With ωB97M-V//r2SCAN+rVV10, we obtain for the ligand transfer F* + Al(CH3)3 → CH3* + AlF(CH3)2, which hands CH3 to a top Hf atom (originally bonded to 5 F and 1 O) on amorphous HfO2 with 6.7 F per nm² (1.19 nm² cell) (remark: not checked against measurements; one patch of a glass that a learned potential made; the surface is metastable, as it has a lower form) an energy of the most stable bound state found, relative to the separated reactants of -2.18 eV and a ΔE_rxn from the most strongly bound state found to the separated products of 2.33 eV. With r²SCAN, we obtain for a substitutional Sr impurity at the Ga site (SrGa) in beta-gallium oxide (space group C2/m) (Ga_oct site, defect charge -1) an interatomic distance r between Sr and its 5th–6th closest O atoms of 2.44 Å and a radial spring constant between strontium and the 5th to 6th closest oxygen atoms of 3.5 eV/Å².